DFT results

Within hybrid DFT (HSE06), LaCoSi3 (space group Fmm2) is found to have a calculated electronic band gap of 0.00 eV.
Within r²SCAN+rVV10, Ni2LaSrSb2 (space group P-3m1) is found to have a V/N of 24.3 Å^3/atom.
Within hybrid DFT (HSE06), SnSi5C6 (space group P3m1) is found to have a calculated smallest direct gap of 3.425 eV.
Within DFT (r2SCAN), Cd2MgSe3 (space group Cmc2_1) (+2% biaxial strain in the (001) plane) (remark: without LO-TO splitting) is found to have a highest Γ-point phonon frequency of 270 cm-1.
CoLuH6 (space group R-3m) (+2.25% biaxial strain in the (0001) plane, other dimensions held) was studied in DFT-PBEsol, where its lowest zone-centre optic mode frequency (negative when imaginary) equals 45.93 cm-1, its average high-frequency dielectric constant equals 9.284, its zero-frequency electronic refractive index (directional average) equals 3.047 and its Δn (ne − no) equals 0.162.
wurtzite MgSe (space group P63mc) (+0.75% biaxial strain in the (11-20) plane) was studied in DFT-PBEsol (remark: without LO-TO splitting), where its highest Γ-point phonon frequency equals 287 cm-1.
Within SevenNet-0 (machine-learned potential), MgZn4Se5 (space group R-3m) is found to have a heat of formation of -0.57 eV/atom.
Within DFT (r2SCAN), Ga4InP2Sb3 (space group R3m) (at 4 GPa) is found to have a volume change of -5.651 %.
Within DFT (r2SCAN), SbSeO (space group I4/mmm) (on the lattice of BiSeO) is found to have an average nearest-neighbor distance ⟨dNN⟩ of 2.340 Å and a ⟨dNN⟩ (Sb site, 4-fold coordination) of 2.328 Å.
ZnMgSr2 (space group P4/mmm) (+3.38% shear strain between [100] and [001]) was studied in DFT (r2SCAN), where its lowest zone-centre optic mode frequency (negative when imaginary) equals 77.50 cm-1.
Heusler InAu2Zr was studied in AM05 (remark: doubtful), where its avg. Fermi velocity vF equals 7.048 10⁵ m/s.
Within r²SCAN+D3(BJ)-ATM, InTlRb2O4 (space group P2/m) (+1% biaxial strain in the (010) plane) is found to have a V/N of 16.2 Å^3/atom.
CdCN2 (cadmium carbodiimide) (space group R-3m) (+0.75% uniaxial strain along [1-100]) was studied in DFT-PBEsol, where its mean transverse normal strain equals -0.214 %.
ZnMgTe2 (space group P-4m2) (-2.25% biaxial strain in the (001) plane, other dimensions held) was studied in r²SCAN+D4, where its static εr equals 8.4.
GaCuHf (space group P-6m2) was studied in WC, where its density of states N(E) averaged over approximately EF ± 0.2 eV equals 0.297 states/eV per atom.
AgCaSi3 (space group I4mm) was studied in DFT-PBEsol, where its (ρλ)_c equals 54.15 10⁻¹⁶ Ω m².
Mg2In2Se5 (space group P-3m1) was studied in DFT (LDA), where its V/N equals 25.0 Å^3/atom.
Within hybrid DFT (HSE06), AgLaLi2I6 (space group P-3m1) (remark: doubtful) is found to have a hole effective mass (harmonic mean over directions) of 1.780 mₑ.
ZnNiRhSc (space group F-43m) was studied in DFT-PBEsol, where its V/N equals 13.9 Å^3/atom.
Ga3AlP2Bi2 (space group R3m) was studied in DFT-PBEsol, where its lowest zone-centre optic mode frequency (negative when imaginary) equals 25.68 cm-1.
RbNiAsF6 (space group P3) (on the lattice of RbNiSbF6) was studied in DFT (r2SCAN), where its calculated electronic band gap equals 3.13 eV.
Within PET-OMat-S+D3(BJ) (machine-learned potential), SnCl3Br (space group Pmn21) (at 4.5 GPa) (remark: without LO-TO splitting) is found to have a highest Γ-point phonon frequency of 386 cm-1.
Cs2WO4 (caesium tungstate) (space group I-42m) was studied in rMGGAC, where its electron effective mass equals 0.66 mₑ.
Within DFT-PBEsol, SrLaPt2Ge6 (space group Amm2) is found to have a D_calc of 8.726 g/cm³, an average nearest-neighbor distance ⟨dNN⟩ of 2.630 Å, a lattice parameter a of 6.342 Å, a length of lattice vector b of 6.334 Å, a lattice parameter c of 9.973 Å and a ⟨dNN⟩ (La site, 17-fold coordination) of 3.384 Å.